Co3Ge2SeS [R3m] was studied in GGA-PBEsol, where its average volume per atom equals 14 Å³ per atom. Within GGA-PBEsol, Si3C2Ge [Imm2] is found to have an average volume per atom of 13 Å³ per atom.